Calculated properties

BRe6Rh in No. 187 was studied in DFT-r2SCAN, where its bulk modulus equals 371 GPa. GeTcO4 in P21/c was studied in DFT-r2SCAN, where its lead of the best altermagnetic order over the best other equals -3.8 meV per magnetic atom.